trigonal Fe8PtNi3 (P-3m1); PBEsol; unit cell dimension a 2.544 Å; lattice constant c 24.82 Å; calculated density 9.764 g/cm^3; mean nearest-neighbour distance 2.493 Å; shortest Fe nearest-neighbour distance 2.476 Å; distance from iron to the furthest atom in its first coordination sphere 2.678 Å
tetragonal TiWAl6 (P4/mmm); PBE; near-Fermi-level density of states (DOS, window half-width ≈ 0.2 eV) 0.322 states/eV per atom
orthorhombic Fe3CoNi2 (Pmmm), at p = 7.5 GPa; PBE; unit cell dimension a 2.484 Å; lattice constant b 3.514 Å; lattice constant c 7.506 Å; calculated density 8.716 g/cm^3; mean nearest-neighbour distance 2.484 Å; shortest Co nearest-neighbour distance 2.484 Å
tetragonal HfTi6N7 (I4/mmm), (001)-plane biaxial strain: -1%; r²SCAN; unit cell dimension a 3.004 Å; lattice constant c 30.18 Å; calculated density 6.874 g/cm^3; mean nearest-neighbour distance 2.107 Å; shortest Hf nearest-neighbour distance 2.124 Å; distance from hafnium to the furthest atom in its first coordination sphere 2.219 Å